Simulation summary

We ran r2SCAN+rVV10 on Fr$_{2}$NaEuI$_{6}$ (Fm$\bar{3}$m) and found that its d$_{NN}$(Na–I) is 3.05 Å, its d$_{NN}$(Eu–I) is 3.07 Å and its d$_{NN}$(Fr–I) is 4.33 Å.
We ran DFT (r2SCAN) on MnNi$_{7}$As$_{2}$Te$_{2}$ (I4/mmm) and found that its electron occupation of the 4p subshell per arsenic atom is 3.7, its mean energy of the filled arsenic 4p states measured from the Fermi level is -3.89 eV, its electron occupation of the 5s subshell per tellurium atom is 1.9, its mean energy of the filled tellurium 5s states measured from the Fermi level is -12.04 eV, its electron occupation of the 5p subshell per tellurium atom is 4.2 and its mean energy of the filled tellurium 5p states measured from the Fermi level is -4.09 eV.